First-principles data

Within transition-state theory on optB88-vdW//r²SCAN+rVV10, the reaction Hf(NMe2)4 → Hf(NMe2)3* + NMe2* (Hf(NMe2)4 = tetrakis(dimethylamido)hafnium) at a full inhibitor layer of (dimethylamino)trimethylsilane (bound by SiMe3(NMe2) → SiC5H14N* + ½ H2; 2.2 per nm²) on pristine Ru(10-10) (supercell area 0.92 nm², p_gas = 10 Pa) (remark: not checked against measurements; an unconfirmed saddle; crowded by its periodic images; its electronic state is in doubt; r2SCAN+rVV10's magnetism here may be an artefact; the inhibitors move aside, over an unknown barrier; the product can fall back, so it assumes a further step that takes 1 s; with estimated vibrations) is found to have a base-10 logarithm of the per-site net rate in s⁻¹ at 150 °C, assuming no competing reactions of -28.8, a base-10 logarithm of the per-site net rate in s⁻¹ at 250 °C, assuming no competing reactions of -26.7 and a base-10 logarithm of the per-site net rate in s⁻¹ at 350 °C, assuming no competing reactions of -25.6.

Within transition-state theory on optB88-vdW//r²SCAN+rVV10, the reaction [C6H6N]* + MoCl5 → Cl* + [C6H6N]MoCl4 at a full inhibitor layer of aniline (bound by aniline → C6H6N* + H*; 4.5 per nm²) on clean C54-TiSi2(001) (supercell area 1.57 nm², p_gas = 10 Pa) (remark: not checked against measurements; from a constrained structure, not a true saddle; the adsorbed precursor is ionized, so this holds only at about one per cell; the slab has a lower form; with estimated vibrations) is found to have a base-10 logarithm of the per-site net rate in s⁻¹ at 250 °C, assuming no competing reactions of -13.8, a base-10 logarithm of the per-site net rate in s⁻¹ at 400 °C, assuming no competing reactions of -11.3 and a base-10 logarithm of the per-site net rate in s⁻¹ at 550 °C, assuming no competing reactions of -9.6.